Simulation summary

[RPBE//rev-vdW-DF2] HfBr(ads) + H(ads) → Hf(ads) + HBr(ads) on Si-terminated HfSi(210) (axes b < c < a) (remark: no saddle, and the path may rise further): energy of the proposed path's top above the separately adsorbed reactants = 2.46 eV